First-principles data

crystal	space group	system	theory	remark	result
OH-terminated m-HfO2(-111) (terminal OH: 2.3 nm⁻², bridging OH: 2.3 nm⁻²)	-	surface O atom (bonded to 2 Hf, and to C of the adsorbate; 0.5 Å below the adsorbate-free surface's top heavy atom) beside intact adsorbed hexafluoroacetylacetone (enol), adsorbate coverage of 0.76 per nm²	r2SCAN on r2SCAN+rVV10 geometries	at best metastable, as a reacted form is lower; a bond of the surface opens	ground-state QTAIM charge of O -1.26 e; final-state Bader charge of O, including the core-hole charge -0.74 e
sapphire (Al2O3)	-	Ge_Al, charge state -1	r2SCAN meta-GGA	-	average Bader charge of 3 O atoms 2.1 Å from the defect center -1.61 e; average Bader charge of 3 O atoms 2.3 Å from the defect center -1.63 e; atoms-in-molecules (AIM) charge of one aluminum atom 2.8 Å from the defect's center 2.53 e; average Bader charge of 3 Al atoms 2.9 Å from the defect center 2.52 e; average Bader charge of 3 Al atoms 3.1 Å from the defect center 2.52 e; average Bader charge of 2 O atoms 3.2 Å from the defect center -1.68 e
hydroxylated (-111) surface of monoclinic ZrO2 with 4.5 bridging OH groups per nm²	-	surface O atom (bonded to 3 Zr; 1.8 Å below the surface's top heavy atom; one of 3 alike)	r2SCAN on r2SCAN+rVV10 geometries	-	ground-state QTAIM charge of O -1.31 e; final-state Bader charge of O, including the core-hole charge -0.81 e
α-cristobalite SiO2(101) with 4.9 single silanols per nm²	-	surface O atom (bonded to Si, and to Mo of the adsorbate; 0.4 Å below the adsorbate-free surface's top heavy atom) beside the adsorbed product of the step O-MoCl4* + H2S → O-MoCl3(SH)* + HCl (earlier: MoCl5 binds at O-H and loses Cl as HCl), coverage 0.61 per nm²	r2SCAN on r2SCAN+rVV10 geometries	the product may have lower forms	ground-state QTAIM charge of O -1.24 e; final-state Bader charge of O, including the core-hole charge -0.79 e
InGaZnO4	P2/m	Hf on In's site next to Li on Zn's site, Ga and Zn ordered in rows, charge 0, on the In site with 6 O at 2.17 to 2.23 Å, atom: O with 1 Li at 1.99 Å, 1 Hf at 2.03 Å and 2 In at 2.13 to 2.15 Å, 2.0 Å from the defect	r2SCAN meta-GGA	-	O Bader charge q (ground state) -1.30 e; defect-induced change in the Bader charge on oxygen -0.02 e
HfZrO4	Pc	Sb on Hf's site, polar orthorhombic phase, Hf and Zr in alternate (001) planes, charge +1	r2SCAN meta-GGA	-	average Bader charge of 5 O atoms 2.0 Å from the defect center -1.30 e; atoms-in-molecules (AIM) charge of one oxygen atom 2.1 Å from the defect's center -1.33 e; atoms-in-molecules (AIM) charge of one oxygen atom 2.6 Å from the defect's center -1.30 e; atoms-in-molecules (AIM) charge of one oxygen atom 3.3 Å from the defect's center -1.32 e; average Bader charge of 2 Zr atoms 3.4 Å from the defect center 2.67 e; atoms-in-molecules (AIM) charge of one zirconium atom 3.5 Å from the defect's center 2.68 e
TiN(111) slab capped by a complete O plane in place of the next N plane, with one O–H bond per three capping O atoms	-	O atom (bonded to 3 Ti of the surface) of reacted OH (split into O (on Ti) and H2O (with OH from the slab, with no bond to the surface)), adsorbate coverage of 1.08 per nm²	r2SCAN on r2SCAN+rVV10 geometries	an idealized termination; other products may be lower	ground-state QTAIM charge of O -1.19 e; final-state Bader charge of O, including the core-hole charge -0.79 e; extra electrons in the adsorbate's Bader volumes with the core hole relative to the ground state (overestimate of charge transfer) 0.60
bixbyite In2O3	Ia-3	Ir on In's site, charge 0, on the In site with 6 O at 2.18 Å, atom: O with 1 Ir at 2.09 Å and 3 In at 2.16 to 2.22 Å, 2.1 Å from the defect	r2SCAN meta-GGA	-	O Bader charge q (ground state) -1.18 e; defect-induced change in the Bader charge on oxygen 0.11 e
clean Si(100)-p(2×2) with buckled dimers	-	O atom (bonded to H and C) of intact adsorbed acetylacetone (enol), adsorbate coverage of 0.85 per nm²	r2SCAN on r2SCAN+rVV10 geometries	at best metastable, as a reacted form is lower	ground-state QTAIM charge of O -1.15 e; final-state Bader charge of O, including the core-hole charge -0.72 e; extra electrons in the adsorbate's Bader volumes with the core hole relative to the ground state (overestimate of charge transfer) 0.28